Calculated properties

crystal  case  method  remark  trap level Et(+1/-1) measured from EV of the WS₂ monolayer [eV]
O DB with three Hf back bonds near the amorphous HfO₂/monolayer WS₂ interface  in the amorphous HfO₂, 1.5 Å away from interface 2  HISS  one site in one model; the defect moves or rebonds away from this site; the same calculation in HSE06 missed its lab check  0.20